Compound, System, Theory, Remark, Result
single Ni atom adsorbed at the B step edge (triangular microfacet) of Ag(111), -, transition-state theory on RPBE with r2SCAN+rVV10's prefactor, the same calculation in r2SCAN+rVV10 missed its lab check on barriers, rate constant k(25 °C) per path for descent of the step by hopping 160000 s⁻¹; rate constant k(100 °C) per path for descent of the step by hopping 4.3e+06 s⁻¹; rate constant k(250 °C) per path for descent of the step by hopping 1.9e+08 s⁻¹; rate constant k(400 °C) per path for descent of the step by hopping 1.5e+09 s⁻¹
M-phase (P21/c) Hf0.5Zr0.5O2 (-111) film with 6 layers of metal ions and vacuum on both sides, "Hf and Zr in alternate planes, 2×1 cell, bare, doped with 1 Si for Hf per 88 Å² cell, dopants in the outermost cation layer", r2SCAN+rVV10, this method missed its lab check, "segregation energy, E(Si at this site) − E(Si at slab center) -1.315 eV per Si"
the gas-phase ligand exchange Ti(CH3)Cl3 + Zn(C2H5)2 → Ti(C2H5)(CH3)Cl2 + Zn(C2H5)Cl, -, ωB97X-D3(BJ), -, "relative entropy of the transition state with respect to the separated reactants at 298 K and 1 bar, singlet pathway -199.1 J/(mol K); zero-point energy correction to the transition-state enthalpy relative to separated reactants, singlet pathway 4.9 kJ/mol"
"loss of one H atom from adsorbed NH3 to the Si/Ti-terminated Ti5Si3(0001) surface, leaving NH2* and H*", -, rev-vdW-DF2, not checked against measurements; the program warned about an electronic state, reaction energy for separately adsorbed reactants and products -1.66 eV
Ta-O bond breaking by HF2⁻(aq) in Ta2O5 modeled as a TaO(OH)2-OTaO(OH)2 cluster, "no further explicit solvent waters, etchant at 1 M, metal binds the new group first", r2SCAN-D4/SMD//B3LYP-D4, "this method missed its lab check; the change with temperature is unreliable; rough, as its top isn't a saddle; the metal has fewer neighbors than in many solids, so may react far more easily than its film; the metal may hold too few waters; with so few waters the barrier may be far off; ωB97M-V's barriers on metals are below measured ones; forms with a further bridge, which can be much lower, were left out", decadic logarithm of the Eyring–Polanyi rate per bond in s⁻¹ at 80 °C with etchant at 1 mol dm⁻³ 5.6
a single Ni adatom on Mg(0001), -, transition-state theory on PBEsol with r2SCAN+rVV10's prefactor, "the same calculation in r2SCAN+rVV10 missed its lab check on barriers; the adatom is metastable, as it's lower once it enters or rearranges the surface; only a scale, as the barrier is under 3 kT", "rate constant k_hop(250 °C) per path, easiest direction 2.6e+11 s⁻¹; rate constant k_hop(400 °C) per path, easiest direction 4.3e+11 s⁻¹"
amorphous In-Zn mixed oxide with a molar In-to-Zn ratio of 5:1, "In atom (neighbours O at 2.14, 2.15, 2.16 and 2.26 Å; H at 1.79 Å; nearest metal Zn at 3.04 Å; 1.79 Å from the defect) at an O vacancy holding one H (charge +1; as H on metal; the missing O was bonded to 4 In; nearest metals In at 2.0 Å, In at 2.4 Å, In at 2.4 Å, In at 2.9 Å and In at 3.4 Å)", HSE06 on r2SCAN geometries, "such values missed their lab check, which had only other elements; a learned potential made the glass", quadrupole coupling constant C_Q of ¹¹⁵In -334 MHz; η (EFG) 0.66
amorphous Si3N4 with NH2 and NH surface densities of 4.3 and 4.3 nm⁻², "etch step (*N)2SiF2 + HF(g) + H2O(g) → (*N)SiF3 + *NH + H2O(g) (HF breaking the Si-N back bond, with H2O as the proton's relay; once the site has reacted with 1 HF), attack on the 1.73 Å bond of the Si with pre-reaction bonds to F (1.59, 1.61 Å) and N (1.73, 1.75 Å), in a cell of 1.16 nm²", transition-state theory on RPBE//r2SCAN+rVV10, "r2SCAN+rVV10 missed its lab check on barriers; a proton is already shared or passed in the adsorbed state; its edge-sharing tetrahedra may be unusually reactive; one patch of a glass that a learned potential made; one site of one small amorphous model; the surface is metastable, as it has a lower form", log₁₀[k(25 °C)/s⁻¹] for reaction from the adsorbed complex -14.7; log₁₀[k(250 °C)/s⁻¹] for reaction from the adsorbed complex -3.3; log₁₀[k(600 °C)/s⁻¹] for reaction from the adsorbed complex 2.7
m-ZrO2, "aluminum-carbon pair (Al_Zr–C_O), charge +2, spin 1/2, on the O site with 3 Zr at a mean 2.09 Å, about C1 symmetry, nucleus: Zr with 6 O at 2.02 to 2.29 Å and 1 C at 2.63 Å, 2.63 Å from the atom with the most spin", HSE06, the isotropic part is numerically unsure by about 3 MHz; the isotropic part lacks core polarization, ⁹¹Zr principal hyperfine coupling constant of smallest magnitude -6.85 MHz; ⁹¹Zr principal hyperfine coupling constant of intermediate magnitude 13.6 MHz; ⁹¹Zr hyperfine interaction tensor eigenvalue of greatest magnitude 20.5 MHz
"amorphous multicomponent oxide with In, Ga and Zn cations in a mole ratio of 1:1:2", "O atom (bonded to 2 In and 2 Zn; 2.94 Å from the defect) at an O vacancy holding two H (charge 0; as two H on metals; the missing O was bonded to 2 In and 2 Zn; nearest metals Zn at 1.8 Å, In at 2.2 Å, In at 2.4 Å, Zn at 2.6 Å and Ga at 3.3 Å)", LAK on r2SCAN geometries, such values missed their lab check; a learned potential made the glass, C_Q(¹⁷O) 2.60 MHz
clean Ru(0001), "band of the rock of CH3 bonded to Si (mixed with the rock of CH3 bonded to Ru and Si; the lower in wavenumber of 2 such; one mode per cell) at the reacting site before the step SiMe3* → SiMe2* + Me* (earlier: SiMe3(NMe2) dissociates at its bond to NMe2), 1.0 nm² per periodic cell", rev-vdW-DF2, not checked against measurements, infrared band strength per cell for out-of-plane polarisation 1.3 km/mol
the reaction IrCl(CO)3* + Si* → Ir(CO)3* + SiCl* on Si-terminated IrSi(011) (axes b < a < c) precovered with 7.6 Si per nm², 1.57 nm² cell, harmonic transition-state theory on RPBE//rev-vdW-DF2, "an adsorbed state may be short-lived; it may split as it lands; the path may rise further; only an estimate, as no saddle converged; may be too fast, as any rise to the separated fragments isn't counted", "common logarithm of the rate constant of the forward reaction in s⁻¹ per site, at 200 °C and unit coverages 5.1; common logarithm of the rate constant of the forward reaction in s⁻¹ per site, at 300 °C and unit coverages 6.4; common logarithm of the rate constant of the forward reaction in s⁻¹ per site, at 400 °C and unit coverages 7.4"